Compound & System & Theory & Remark & Infrared intensity per cell for polarization perpendicular to the surface [km/mol] \\
\hline
(101)-oriented alpha-cristobalite SiO₂ with 4.9 Q3 Si-OH surface sites per nm² & band of the O-H stretch of OH bonded to Si (one mode per cell) at the reacting site before the step O-SiMe3* + MoO2Cl2 → O-MoO2Cl* + SiMe3Cl (earlier: SiMe3(NMe2) binds at O-H and loses NMe2 as HNMe2), computational cell 1.6 nm² in area & DFT (PBEsol) & not checked against measurements & 32 \\